Relaxed structures from a DFT study of EtNH2 adsorbed on Si(111), with one H on each top Si atom

They can include metastable forms and reference structures, such as a clean host or a free molecule. Learned potentials proposed many of the starting structures, and made any amorphous part.

A slab (C2H25NSi54), relaxed in r2SCAN+rVV10 with the first 27 atoms held:
82
Lattice="11.531 0 0 -5.7655 9.9862 0 0 0 31" pbc="T T F"
H 1.922 1.11 5
H 5.766 1.11 5
H 9.609 1.11 5
H 0 4.438 5
H 3.844 4.438 5
H 7.687 4.438 5
H -1.922 7.767 5
H 1.922 7.767 5
H 5.766 7.767 5
Si 1.922 1.11 6.496
Si 5.766 1.11 6.496
Si 9.609 1.11 6.496
Si 0 4.438 6.496
Si 3.844 4.438 6.496
Si 7.687 4.438 6.496
Si -1.922 7.767 6.496
Si 1.922 7.767 6.496
Si 5.766 7.767 6.496
Si 0 0 7.28
Si 3.844 0 7.28
Si 7.687 0 7.28
Si -1.922 3.329 7.28
Si 1.922 3.329 7.28
Si 5.766 3.329 7.28
Si -3.844 6.657 7.28
Si 0 6.657 7.28
Si 3.844 6.657 7.28
Si 0.001 0 9.633
Si -1.919 3.328 9.63
Si 1.919 3.328 9.63
Si 5.767 3.33 9.622
Si -3.842 6.658 9.63
Si 0 6.657 9.629
Si 3.843 6.658 9.629
Si -1.923 9.983 9.629
Si 1.923 9.984 9.629
Si 0.001 2.217 10.428
Si 3.847 2.22 10.402
Si 7.687 2.219 10.405
Si -1.921 5.547 10.418
Si 1.922 5.547 10.417
Si 5.766 5.547 10.409
Si -3.844 8.875 10.423
Si 0.001 8.875 10.417
Si 3.845 8.876 10.422
Si 3.851 2.222 12.745
Si 0.001 2.217 12.787
Si 7.684 2.221 12.751
Si -1.921 5.548 12.77
Si 1.923 5.547 12.769
Si 5.767 5.544 12.757
Si -3.843 8.874 12.779
Si 0.001 8.876 12.769
Si 3.845 8.874 12.776
Si 1.94 1.114 13.52
Si 5.767 1.111 13.521
Si 9.596 1.111 13.527
Si 0.002 4.44 13.536
Si 3.847 4.434 13.522
Si 7.687 4.435 13.524
Si -1.919 7.765 13.536
Si 1.922 7.765 13.534
Si 5.766 7.756 13.533
H 2.009 1.147 15.011
H 5.763 1.122 15.017
H 9.537 1.131 15.019
H 0.003 4.449 15.033
H 3.851 4.425 15.018
H 7.684 4.428 15.02
H 5.761 7.712 15.026
H -1.916 7.765 15.032
H 1.92 7.764 15.029
H 0.08 0.049 15.768
H -0.709 2.175 16.672
C 0.06 0.282 16.847
H 0.916 2.136 16.758
H 2.182 0.003 17.143
N 0.07 1.714 17.127
H 4.886 9.858 17.229
H -4.534 8.515 17.329
C -4.529 9.589 17.52
H -4.557 9.756 18.598

A slab (C2H25NSi54), relaxed in r2SCAN+rVV10 with the first 27 atoms held:
82
Lattice="11.531 0 0 -5.7655 9.9862 0 0 0 31" pbc="T T F"
H 1.922 1.11 5
H 5.766 1.11 5
H 9.609 1.11 5
H 0 4.438 5
H 3.844 4.438 5
H 7.687 4.438 5
H -1.922 7.767 5
H 1.922 7.767 5
H 5.766 7.767 5
Si 1.922 1.11 6.496
Si 5.766 1.11 6.496
Si 9.609 1.11 6.496
Si 0 4.438 6.496
Si 3.844 4.438 6.496
Si 7.687 4.438 6.496
Si -1.922 7.767 6.496
Si 1.922 7.767 6.496
Si 5.766 7.767 6.496
Si 0 0 7.28
Si 3.844 0 7.28
Si 7.687 0 7.28
Si -1.922 3.329 7.28
Si 1.922 3.329 7.28
Si 5.766 3.329 7.28
Si -3.844 6.657 7.28
Si 0 6.657 7.28
Si 3.844 6.657 7.28
Si 1.923 3.33 9.62
Si 5.77 3.327 9.63
Si 9.605 3.326 9.63
Si -3.844 6.656 9.629
Si -0.001 6.661 9.631
Si 3.845 6.659 9.629
Si -1.918 9.983 9.63
Si 1.92 9.985 9.635
Si 5.764 9.985 9.628
Si 0.004 2.221 10.4
Si 3.842 2.22 10.4
Si 7.688 2.215 10.435
Si -1.921 5.546 10.413
Si 1.923 5.546 10.405
Si 5.767 5.546 10.416
Si -3.843 8.876 10.412
Si 0.002 8.876 10.438
Si 3.843 8.877 10.423
Si 0.006 2.221 12.743
Si 3.845 2.218 12.743
Si 7.685 2.211 12.796
Si -1.921 5.544 12.764
Si 1.925 5.548 12.75
Si 5.766 5.545 12.768
Si -3.844 8.877 12.762
Si 0.003 8.877 12.8
Si 3.844 8.876 12.778
Si 1.925 1.113 13.513
Si 5.749 1.115 13.549
Si 9.63 1.113 13.528
Si 0.006 4.436 13.516
Si 3.841 4.432 13.516
Si 7.69 4.437 13.533
Si -1.929 7.76 13.529
Si 1.929 7.754 13.539
Si 5.769 7.764 13.528
H 1.925 1.121 15.01
H 9.73 1.144 15.017
H 5.662 1.166 15.035
H 0.01 4.429 15.013
H 3.835 4.425 15.013
H 7.693 4.451 15.03
H -1.962 7.744 15.024
H 1.955 7.681 15.028
H 5.775 7.765 15.025
H -0.15 8.52 16.407
N 7.706 0.212 16.548
H 8.12 1.134 16.626
H 2.691 9.533 16.7
H 5.901 0.804 17.38
C 0.258 8.647 17.41
C 6.656 0.032 17.553
H 0.997 7.857 17.573
H -0.546 8.508 18.135
H 7.016 0.168 18.584

A slab (C2H25NSi54), relaxed in r2SCAN+rVV10 with the first 27 atoms held:
82
Lattice="11.531 0 0 -5.7655 9.9862 0 0 0 31" pbc="T T F"
H 1.922 1.11 5
H 5.766 1.11 5
H 9.609 1.11 5
H 0 4.438 5
H 3.844 4.438 5
H 7.687 4.438 5
H -1.922 7.767 5
H 1.922 7.767 5
H 5.766 7.767 5
Si 1.922 1.11 6.496
Si 5.766 1.11 6.496
Si 9.609 1.11 6.496
Si 0 4.438 6.496
Si 3.844 4.438 6.496
Si 7.687 4.438 6.496
Si -1.922 7.767 6.496
Si 1.922 7.767 6.496
Si 5.766 7.767 6.496
Si 0 0 7.28
Si 3.844 0 7.28
Si 7.687 0 7.28
Si -1.922 3.329 7.28
Si 1.922 3.329 7.28
Si 5.766 3.329 7.28
Si -3.844 6.657 7.28
Si 0 6.657 7.28
Si 3.844 6.657 7.28
Si -0.001 0.001 9.628
Si 3.843 0.001 9.628
Si 7.689 0 9.626
Si -1.921 3.332 9.631
Si 1.922 3.329 9.629
Si 5.765 3.329 9.629
Si -3.842 6.657 9.631
Si -0.002 6.656 9.63
Si 3.843 6.658 9.629
Si 0 2.22 10.416
Si 3.844 2.22 10.416
Si 7.688 2.218 10.41
Si -1.922 5.548 10.43
Si 1.922 5.548 10.416
Si 5.766 5.549 10.415
Si -3.845 8.877 10.414
Si 0.002 8.877 10.408
Si 3.844 8.877 10.416
Si 0 2.22 12.767
Si 3.844 2.22 12.768
Si 7.688 2.216 12.758
Si -1.921 5.548 12.79
Si 1.922 5.549 12.767
Si 5.764 5.548 12.767
Si -3.845 8.879 12.764
Si 0.005 8.88 12.755
Si 3.843 8.877 12.767
Si 1.922 1.11 13.53
Si 5.768 1.109 13.525
Si 9.609 1.111 13.529
Si 0.007 4.436 13.537
Si 3.844 4.439 13.53
Si 7.681 4.43 13.527
Si -1.916 7.779 13.521
Si 1.921 7.767 13.529
Si 5.766 7.768 13.528
H 1.923 1.106 15.026
H 5.772 1.104 15.021
H 9.605 1.114 15.024
H 0.026 4.425 15.033
H 3.846 4.44 15.026
H 7.655 4.392 15.021
H -1.896 7.828 15.013
H 1.914 7.77 15.025
H 5.759 7.774 15.024
H -2.008 5.668 16.049
H 7.173 6.113 16.579
H -3.532 7.513 16.609
C -2.376 5.889 17.066
N -3.639 6.621 17.081
H -1.131 7.632 17.349
H -2.546 4.922 17.548
H -0.366 6.116 17.831
C -1.311 6.661 17.821
H -1.625 6.843 18.849

A slab (C2H25NSi54), relaxed in r2SCAN+rVV10 with the first 27 atoms held:
82
Lattice="11.531 0 0 -5.7655 9.9862 0 0 0 31" pbc="T T F"
H 1.922 1.11 5
H 5.766 1.11 5
H 9.609 1.11 5
H 0 4.438 5
H 3.844 4.438 5
H 7.687 4.438 5
H -1.922 7.767 5
H 1.922 7.767 5
H 5.766 7.767 5
Si 1.922 1.11 6.496
Si 5.766 1.11 6.496
Si 9.609 1.11 6.496
Si 0 4.438 6.496
Si 3.844 4.438 6.496
Si 7.687 4.438 6.496
Si -1.922 7.767 6.496
Si 1.922 7.767 6.496
Si 5.766 7.767 6.496
Si 0 0 7.28
Si 3.844 0 7.28
Si 7.687 0 7.28
Si -1.922 3.329 7.28
Si 1.922 3.329 7.28
Si 5.766 3.329 7.28
Si -3.844 6.657 7.28
Si 0 6.657 7.28
Si 3.844 6.657 7.28
Si 0.001 -0.001 9.628
Si 3.844 0.007 9.633
Si 7.686 -0.001 9.629
Si -1.922 3.328 9.626
Si 1.927 3.326 9.632
Si 5.759 3.325 9.632
Si -3.841 6.657 9.625
Si 0 6.659 9.628
Si 3.844 6.658 9.628
Si 0.001 2.22 10.41
Si 7.687 2.22 10.41
Si -1.92 5.545 10.411
Si 1.922 5.548 10.411
Si 5.769 5.548 10.405
Si -3.841 8.875 10.41
Si -0.001 8.878 10.417
Si 3.844 8.877 10.415
Si 3.843 2.22 10.451
Si 0.001 2.215 12.758
Si 3.839 2.221 12.822
Si 7.686 2.218 12.759
Si -1.919 5.543 12.761
Si 1.923 5.551 12.76
Si 5.769 5.551 12.751
Si -3.843 8.877 12.758
Si -0.001 8.879 12.769
Si 3.844 8.877 12.767
Si 1.907 1.099 13.543
Si 5.775 1.108 13.543
Si 9.609 1.112 13.523
Si 0.005 4.434 13.522
Si 7.686 4.437 13.519
Si 3.849 4.458 13.532
Si -1.923 7.761 13.52
Si 1.921 7.767 13.526
Si 5.77 7.766 13.521
H 1.836 1.058 15.03
H 5.832 1.093 15.035
H 9.61 1.116 15.019
H 0.005 4.433 15.019
H 7.681 4.438 15.016
H 3.87 4.552 15.021
H -1.926 7.739 15.015
H 1.922 7.763 15.023
H 5.774 7.76 15.018
H -1.974 9.772 16.331
N 3.569 2.427 16.697
H 3.046 3.282 16.842
H 4.543 2.65 16.873
C 3.898 0.105 17.37
H 2.054 1.202 17.407
H 4.964 0.259 17.562
C 3.115 1.379 17.612
H -2.213 9.284 18.018
H 3.188 1.664 18.672
